Calculated properties

Formula  Symmetry  Method  Result
VTe4  P4/nbm  r2SCAN+rVV10  elastic stiffness C11 120 GPa; elastic stiffness C12 50.5 GPa; elastic stiffness C13 11.7 GPa; elastic stiffness C33 33.0 GPa; elastic stiffness C44 2.2 GPa; elastic stiffness C66 61.9 GPa
KNa₂GdBr₆  #146  hybrid DFT (HSE06)  computed minimum direct band gap 5.55 eV